Computed values

[r²SCAN] Li3BaCd2P3 (space group R3m, rhombohedral): r2SCAN starting-point direct band gap = 1.20 eV
[r²SCAN] CeSiO4 (space group I41/amd): r2SCAN starting-point direct band gap = 1.91 eV